Relaxed structures from a DFT study of Be on Si's site at the Lomer edge dislocation in Si (Fd-3m)

They can include metastable forms and reference structures, such as a clean host or a free molecule. Learned potentials proposed many of the starting structures, and made any amorphous part.

The defect in the dipole's cell (BeSi559, charge -2), relaxed in r2SCAN:
560
Lattice="19.118 -19.3038 -1.9265 19.1181 19.3038 1.9234 0 0 15.3992" pbc="T T T"
Si 29.313 -4.504 -0.113
Si 19.197 -17.249 -0.003
Si 21.214 -15.866 -0.002
Si 17.388 -15.841 0
Si 15.894 -11.682 -0.002
Si 19.631 -11.738 -0.002
Si 23.473 -11.729 -0.003
Si 12.127 -11.559 -0.002
Si 25.45 -10.361 -0.004
Si 10.194 -10.295 -0.001
Si 14.05 -10.295 -0.001
Si 17.783 -10.32 -0.002
Si 21.553 -10.343 -0.003
Si 8.272 -6.473 -0.001
Si 12.115 -6.472 -0.001
Si 15.828 -6.309 -0.001
Si 19.536 -6.192 -0.002
Si 23.412 -6.156 -0.004
Si 27.39 -6.007 0.002
Si 31.238 -6.007 0.001
Si 10.193 -5.239 -0.001
Si 6.489 -5.024 -0.001
Si 13.898 -5.023 -0.001
Si 17.581 -4.815 -0.002
Si 21.401 -4.805 -0.004
Si 25.306 -4.732 -0.019
Si 33.323 -4.733 -0.019
Si 9.002 -1.244 -0.001
Si 11.384 -1.244 -0.001
Si 5.41 -0.764 0
Si 14.977 -0.764 -0.001
Si 1.539 -0.707 -0.001
Si 18.85 -0.708 -0.002
Si 22.726 -0.665 -0.006
Si 35.902 -0.664 -0.008
Si 26.652 -0.573 -0.048
Si 31.978 -0.572 -0.049
Si 18.844 -18.593 1.922
Si 17.58 -14.485 1.924
Si 21.395 -14.495 1.923
Si 19.531 -13.106 1.924
Si 23.395 -13.133 1.922
Si 15.823 -12.996 1.923
Si 10.194 -9.014 1.924
Si 14.051 -9.01 1.924
Si 17.785 -8.983 1.924
Si 21.557 -8.951 1.922
Si 25.456 -8.93 1.925
Si 29.314 -8.915 1.921
Si 8.262 -7.749 1.924
Si 12.126 -7.748 1.924
Si 15.894 -7.623 1.924
Si 19.63 -7.561 1.922
Si 23.475 -7.564 1.919
Si 27.374 -7.471 1.909
Si 10.193 -3.992 1.924
Si 6.581 -3.722 1.924
Si 13.806 -3.72 1.924
Si 17.392 -3.458 1.923
Si 21.222 -3.433 1.921
Si 25.175 -3.34 1.912
Si 33.454 -3.341 1.912
Si 29.314 -3.146 1.884
Si 8.504 -2.478 1.924
Si 11.882 -2.479 1.924
Si 4.984 -2.099 1.925
Si 15.404 -2.098 1.923
Si 19.203 -2.053 1.922
Si 23.065 -2.02 1.918
Si 35.562 -2.02 1.917
Si 27.071 -1.893 1.901
Si 31.557 -1.894 1.9
Si 7.939 1.898 1.924
Si 12.449 1.897 1.924
Si 3.938 2.023 1.925
Si 16.451 2.022 1.924
Si 20.31 2.053 1.922
Si 24.103 2.095 1.92
Si 34.525 2.097 1.918
Si 27.628 2.464 1.911
Si 31 2.464 1.912
Si 10.193 3.114 1.924
Si 6.043 3.345 1.924
Si 14.344 3.344 1.924
Si 18.293 3.437 1.924
Si 22.12 3.46 1.925
Si 25.707 3.712 1.921
Si 32.921 3.714 1.921
Si 29.314 3.982 1.92
Si 8.26 7.492 1.924
Si 12.129 7.491 1.924
Si 16.034 7.573 1.924
Si 19.878 7.563 1.924
Si 23.614 7.619 1.922
Si 27.381 7.743 1.922
Si 10.195 8.94 1.921
Si 14.057 8.942 1.922
Si 17.955 8.958 1.924
Si 21.725 8.982 1.923
Si 25.458 9.006 1.923
Si 23.679 12.993 1.923
Si 16.098 13.147 1.922
Si 19.972 13.11 1.924
Si 18.108 14.498 1.921
Si 21.926 14.486 1.923
Si 19.195 -17.25 3.848
Si 21.212 -15.867 3.847
Si 17.385 -15.843 3.848
Si 15.893 -11.683 3.849
Si 19.631 -11.738 3.848
Si 23.471 -11.732 3.849
Si 12.126 -11.56 3.849
Si 25.448 -10.366 3.847
Si 10.194 -10.295 3.849
Si 14.049 -10.295 3.848
Si 17.782 -10.32 3.848
Si 21.553 -10.343 3.847
Si 8.272 -6.473 3.849
Si 12.115 -6.472 3.849
Si 15.828 -6.309 3.849
Si 19.535 -6.193 3.848
Si 23.405 -6.163 3.846
Si 27.358 -6.032 3.842
Si 31.27 -6.032 3.842
Si 10.193 -5.239 3.849
Si 6.489 -5.024 3.849
Si 13.899 -5.023 3.849
Si 17.581 -4.815 3.848
Si 21.4 -4.805 3.846
Si 25.295 -4.734 3.842
Si 33.332 -4.734 3.842
Si 29.314 -4.556 3.836
Si 9.002 -1.244 3.849
Si 11.385 -1.244 3.849
Si 5.408 -0.765 3.849
Si 14.978 -0.764 3.848
Si 1.536 -0.709 3.849
Si 18.853 -0.709 3.848
Si 22.729 -0.67 3.845
Si 35.898 -0.668 3.844
Si 26.671 -0.556 3.836
Si 31.958 -0.556 3.835
Si 7.544 0.546 3.849
Si 12.842 0.545 3.849
Si 3.601 0.669 3.849
Si 16.787 0.668 3.848
Si 20.664 0.709 3.847
Si 24.538 0.763 3.846
Si 34.09 0.765 3.844
Si 28.122 1.24 3.844
Si 30.506 1.24 3.845
Si 10.194 4.577 3.849
Si 6.171 4.744 3.849
Si 14.217 4.743 3.849
Si 18.112 4.808 3.849
Si 21.928 4.815 3.849
Si 25.612 5.016 3.845
Si 33.015 5.018 3.845
Si 29.314 5.23 3.844
Si 8.232 6.042 3.848
Si 12.156 6.041 3.848
Si 16.111 6.169 3.849
Si 19.977 6.195 3.849
Si 23.684 6.305 3.847
Si 27.394 6.467 3.847
Si 31.232 6.469 3.846
Si 17.951 10.35 3.848
Si 21.723 10.318 3.848
Si 25.456 10.291 3.848
Si 16.034 11.738 3.845
Si 19.878 11.74 3.848
Si 23.613 11.679 3.848
Si 12.136 11.832 3.835
Si 22.114 15.844 3.848
Si 18.286 15.87 3.846
Si 20.305 17.251 3.847
Si 14.053 10.373 3.851
Si 18.844 -18.593 5.774
Si 17.58 -14.486 5.772
Si 21.394 -14.497 5.773
Si 19.53 -13.106 5.772
Si 23.393 -13.136 5.772
Si 15.823 -12.996 5.774
Si 10.194 -9.014 5.774
Si 14.05 -9.01 5.773
Si 17.785 -8.983 5.773
Si 21.556 -8.952 5.773
Si 25.454 -8.93 5.772
Si 29.314 -8.92 5.772
Si 8.262 -7.749 5.774
Si 12.126 -7.748 5.774
Si 15.894 -7.623 5.773
Si 19.629 -7.561 5.773
Si 23.473 -7.564 5.772
Si 27.377 -7.473 5.772
Si 10.193 -3.992 5.774
Si 6.581 -3.722 5.774
Si 13.806 -3.721 5.774
Si 17.393 -3.458 5.773
Si 21.222 -3.435 5.773
Si 25.171 -3.343 5.772
Si 33.458 -3.343 5.772
Si 29.315 -3.12 5.772
Si 8.504 -2.478 5.774
Si 11.882 -2.479 5.774
Si 4.984 -2.099 5.775
Si 15.404 -2.098 5.773
Si 19.203 -2.053 5.773
Si 23.064 -2.02 5.773
Si 35.564 -2.019 5.772
Si 27.065 -1.892 5.772
Si 31.564 -1.892 5.772
Si 7.938 1.897 5.774
Si 12.449 1.896 5.774
Si 3.936 2.022 5.774
Si 16.452 2.022 5.773
Si 20.312 2.052 5.773
Si 24.109 2.092 5.773
Si 34.518 2.095 5.771
Si 27.627 2.471 5.772
Si 31 2.471 5.772
Si 10.193 3.114 5.774
Si 6.043 3.345 5.774
Si 14.345 3.344 5.774
Si 18.295 3.436 5.773
Si 22.123 3.458 5.773
Si 25.706 3.717 5.772
Si 32.921 3.719 5.772
Si 29.314 3.988 5.772
Si 8.26 7.489 5.774
Si 12.13 7.489 5.774
Si 16.036 7.57 5.775
Si 19.877 7.563 5.774
Si 23.614 7.619 5.773
Si 27.382 7.742 5.773
Si 10.195 8.936 5.771
Si 14.06 8.938 5.773
Si 17.955 8.958 5.773
Si 21.725 8.982 5.773
Si 25.458 9.006 5.773
Si 23.679 12.993 5.773
Si 16.105 13.14 5.772
Si 19.972 13.109 5.773
Si 18.109 14.499 5.772
Si 21.926 14.486 5.773
Si 19.197 -17.25 7.699
Si 21.213 -15.867 7.698
Si 17.388 -15.841 7.696
Si 15.893 -11.683 7.699
Si 19.63 -11.739 7.698
Si 23.471 -11.732 7.696
Si 12.127 -11.56 7.699
Si 25.448 -10.366 7.698
Si 10.194 -10.295 7.699
Si 14.049 -10.295 7.698
Si 17.782 -10.32 7.698
Si 21.552 -10.344 7.698
Si 8.272 -6.473 7.699
Si 12.115 -6.472 7.698
Si 15.828 -6.309 7.698
Si 19.535 -6.193 7.698
Si 23.405 -6.163 7.699
Si 27.358 -6.032 7.703
Si 31.27 -6.032 7.703
Si 10.193 -5.239 7.699
Si 6.489 -5.024 7.699
Si 13.899 -5.023 7.699
Si 17.581 -4.815 7.698
Si 21.4 -4.805 7.699
Si 25.296 -4.734 7.703
Si 33.332 -4.735 7.703
Si 29.314 -4.556 7.709
Si 9.002 -1.244 7.698
Si 11.385 -1.244 7.699
Si 5.408 -0.765 7.699
Si 14.978 -0.764 7.698
Si 1.536 -0.709 7.7
Si 18.853 -0.709 7.699
Si 22.729 -0.669 7.701
Si 35.899 -0.668 7.699
Si 26.671 -0.556 7.71
Si 31.958 -0.556 7.709
Si 7.544 0.546 7.699
Si 12.842 0.545 7.699
Si 3.601 0.669 7.699
Si 16.787 0.668 7.698
Si 20.664 0.709 7.699
Si 24.538 0.763 7.701
Si 34.09 0.765 7.699
Si 28.122 1.239 7.7
Si 30.506 1.24 7.7
Si 10.194 4.576 7.699
Si 6.17 4.743 7.699
Si 14.218 4.742 7.699
Si 18.113 4.806 7.698
Si 21.928 4.815 7.698
Si 25.612 5.016 7.7
Si 33.014 5.018 7.699
Si 29.314 5.23 7.7
Si 8.232 6.04 7.699
Si 12.156 6.04 7.699
Si 16.113 6.166 7.699
Si 19.977 6.195 7.698
Si 23.684 6.305 7.698
Si 27.394 6.467 7.698
Si 31.232 6.468 7.697
Si 17.952 10.349 7.699
Si 21.722 10.319 7.698
Si 25.456 10.291 7.698
Si 14.055 10.373 7.699
Si 16.036 11.738 7.699
Si 19.878 11.741 7.698
Si 23.613 11.679 7.698
Si 12.132 11.831 7.699
Si 22.114 15.844 7.698
Si 18.287 15.868 7.698
Si 20.305 17.251 7.698
Si 18.846 -18.594 9.624
Si 17.58 -14.487 9.623
Si 21.396 -14.495 9.623
Si 19.53 -13.107 9.623
Si 23.396 -13.133 9.623
Si 15.823 -12.997 9.624
Si 10.194 -9.013 9.624
Si 14.051 -9.01 9.623
Si 17.785 -8.983 9.623
Si 21.557 -8.951 9.623
Si 25.456 -8.93 9.62
Si 29.314 -8.915 9.623
Si 8.262 -7.749 9.624
Si 12.126 -7.748 9.623
Si 15.894 -7.623 9.623
Si 19.63 -7.561 9.623
Si 23.475 -7.564 9.626
Si 27.374 -7.472 9.636
Si 10.193 -3.992 9.624
Si 6.581 -3.722 9.624
Si 13.806 -3.72 9.623
Si 17.392 -3.458 9.623
Si 21.222 -3.433 9.625
Si 25.175 -3.34 9.632
Si 33.454 -3.341 9.633
Si 8.504 -2.478 9.623
Si 11.882 -2.479 9.624
Si 4.984 -2.099 9.625
Si 15.404 -2.098 9.623
Si 19.203 -2.053 9.624
Si 23.065 -2.02 9.627
Si 35.562 -2.02 9.626
Si 27.071 -1.893 9.644
Si 31.557 -1.894 9.644
Si 7.939 1.897 9.624
Si 12.449 1.896 9.624
Si 3.937 2.023 9.624
Si 16.451 2.022 9.623
Si 20.31 2.053 9.624
Si 24.103 2.095 9.626
Si 34.525 2.097 9.625
Si 27.628 2.464 9.633
Si 31 2.464 9.634
Si 10.193 3.114 9.624
Si 6.043 3.345 9.624
Si 14.344 3.344 9.624
Si 18.293 3.436 9.624
Si 22.12 3.46 9.622
Si 25.707 3.712 9.624
Si 32.921 3.714 9.623
Si 29.314 3.982 9.625
Si 8.26 7.489 9.623
Si 12.13 7.489 9.624
Si 16.036 7.57 9.623
Si 19.878 7.562 9.623
Si 23.614 7.619 9.623
Si 27.381 7.742 9.623
Si 10.195 8.936 9.627
Si 14.06 8.937 9.624
Si 17.955 8.957 9.624
Si 21.725 8.982 9.623
Si 25.458 9.006 9.622
Si 23.679 12.993 9.623
Si 16.105 13.14 9.626
Si 19.972 13.109 9.624
Si 18.109 14.499 9.625
Si 21.926 14.486 9.623
Si 29.314 -3.146 9.661
Si 19.198 -17.248 11.548
Si 21.214 -15.866 11.547
Si 17.386 -15.844 11.548
Si 15.894 -11.682 11.548
Si 19.631 -11.738 11.548
Si 23.473 -11.729 11.547
Si 12.127 -11.56 11.548
Si 25.45 -10.361 11.549
Si 10.195 -10.295 11.548
Si 14.049 -10.295 11.548
Si 17.783 -10.32 11.548
Si 21.553 -10.343 11.548
Si 8.272 -6.473 11.549
Si 12.115 -6.472 11.548
Si 15.828 -6.308 11.548
Si 19.536 -6.192 11.548
Si 23.412 -6.156 11.549
Si 27.39 -6.007 11.543
Si 31.238 -6.007 11.544
Si 10.193 -5.239 11.549
Si 6.489 -5.024 11.549
Si 13.898 -5.023 11.548
Si 17.581 -4.815 11.548
Si 21.401 -4.805 11.55
Si 9.002 -1.244 11.548
Si 11.384 -1.244 11.549
Si 5.41 -0.764 11.549
Si 14.977 -0.764 11.548
Si 1.539 -0.707 11.55
Si 18.85 -0.708 11.549
Si 7.545 0.546 11.549
Si 12.841 0.545 11.549
Si 3.603 0.669 11.549
Si 16.785 0.668 11.548
Si 20.662 0.709 11.548
Si 24.541 0.762 11.545
Si 34.088 0.764 11.543
Si 10.194 4.577 11.549
Si 6.171 4.744 11.549
Si 14.217 4.743 11.549
Si 18.111 4.808 11.549
Si 21.928 4.814 11.548
Si 25.612 5.015 11.549
Si 33.015 5.016 11.548
Si 29.314 5.231 11.548
Si 8.232 6.042 11.55
Si 12.156 6.041 11.55
Si 16.111 6.169 11.549
Si 19.978 6.195 11.548
Si 23.684 6.304 11.548
Si 27.393 6.466 11.547
Si 31.233 6.468 11.547
Si 17.951 10.35 11.549
Si 21.722 10.319 11.548
Si 25.457 10.291 11.548
Si 14.053 10.373 11.547
Si 19.878 11.74 11.549
Si 23.613 11.679 11.547
Si 22.114 15.844 11.548
Si 20.305 17.251 11.549
Si 25.306 -4.732 11.563
Si 33.323 -4.733 11.564
Si 22.726 -0.665 11.553
Si 35.901 -0.665 11.551
Si 26.652 -0.573 11.593
Si 31.978 -0.572 11.593
Si 28.12 1.215 11.551
Si 30.509 1.216 11.552
Si 16.034 11.738 11.553
Si 12.136 11.832 11.563
Si 18.286 15.87 11.55
Si 29.313 -4.504 11.658
Si 18.846 -18.594 13.472
Si 17.58 -14.486 13.472
Si 21.396 -14.494 13.472
Si 19.53 -13.106 13.472
Si 23.396 -13.132 13.472
Si 15.823 -12.997 13.473
Si 10.194 -9.013 13.473
Si 14.051 -9.01 13.473
Si 17.785 -8.982 13.473
Si 21.558 -8.95 13.472
Si 25.462 -8.921 13.472
Si 29.314 -8.908 13.472
Si 8.262 -7.749 13.474
Si 12.126 -7.747 13.473
Si 15.894 -7.622 13.473
Si 19.63 -7.561 13.472
Si 23.476 -7.563 13.472
Si 27.379 -7.457 13.472
Si 10.193 -3.993 13.473
Si 6.583 -3.722 13.474
Si 13.805 -3.721 13.473
Si 17.389 -3.457 13.473
Si 21.216 -3.43 13.472
Si 25.183 -3.302 13.472
Si 33.446 -3.302 13.472
Be 29.311 -3.117 13.472
Si 8.505 -2.478 13.473
Si 11.882 -2.479 13.474
Si 4.987 -2.099 13.474
Si 15.401 -2.098 13.473
Si 19.198 -2.053 13.473
Si 23.061 -2.028 13.473
Si 27.143 -1.953 13.472
Si 31.488 -1.951 13.472
Si 35.567 -2.028 13.472
Si 7.939 1.898 13.474
Si 12.448 1.897 13.474
Si 3.938 2.024 13.474
Si 16.45 2.023 13.473
Si 20.309 2.054 13.473
Si 24.104 2.091 13.473
Si 34.523 2.093 13.471
Si 27.632 2.464 13.472
Si 30.998 2.463 13.472
Si 10.193 3.114 13.474
Si 6.044 3.346 13.474
Si 14.344 3.344 13.474
Si 18.293 3.436 13.473
Si 22.122 3.457 13.473
Si 25.708 3.709 13.472
Si 32.92 3.711 13.472
Si 29.315 3.984 13.472
Si 8.26 7.492 13.474
Si 12.129 7.491 13.474
Si 16.034 7.573 13.474
Si 19.877 7.563 13.473
Si 23.614 7.619 13.472
Si 27.382 7.742 13.472
Si 10.195 8.939 13.477
Si 14.057 8.942 13.475
Si 17.955 8.958 13.474
Si 21.725 8.982 13.473
Si 25.458 9.006 13.472
Si 23.679 12.993 13.472
Si 16.098 13.147 13.475
Si 19.972 13.11 13.473
Si 18.108 14.498 13.476
Si 21.926 14.486 13.473
Si 7.545 0.546 15.399
Si 12.841 0.546 15.398
Si 3.603 0.669 15.399
Si 16.785 0.669 15.398
Si 20.662 0.709 15.397
Si 24.541 0.762 15.401
Si 34.088 0.764 15.399
Si 28.12 1.215 15.392
Si 30.508 1.216 15.393
Si 10.194 4.577 15.399
Si 6.171 4.745 15.398
Si 14.217 4.743 15.399
Si 18.111 4.808 15.398
Si 21.928 4.814 15.398
Si 25.612 5.014 15.395
Si 33.015 5.017 15.395
Si 29.314 5.231 15.396
Si 8.232 6.042 15.399
Si 12.156 6.042 15.399
Si 16.11 6.169 15.399
Si 19.978 6.195 15.398
Si 23.685 6.304 15.397
Si 27.393 6.466 15.397
Si 31.233 6.468 15.396
Si 21.722 10.319 15.397
Si 25.456 10.291 15.397
Si 14.047 10.382 15.399
Si 17.95 10.351 15.398
Si 16.033 11.739 15.399
Si 19.877 11.741 15.398
Si 23.613 11.679 15.397
Si 12.13 11.847 15.399
Si 22.119 15.844 15.398
Si 18.294 15.873 15.398
Si 20.311 17.25 15.398
